Simulation summary

| compound | system | functional | remark | P⊥(mid-film)/P⊥(bulk) [%] |
|---|---|---|---|---|
| wurtzite-phase Al0.67Sc0.33N(0001) layer between two platinum (111) contacts held at the same potential | 8 cation planes, zigzag-chain ordering, coherently strained fcc Pt, abrupt single-domain, W-substituted first electrode plane at the top interface, P toward the top interface | r2SCAN+rVV10 | not checked against measurements; an electrode reconstructed | 99 |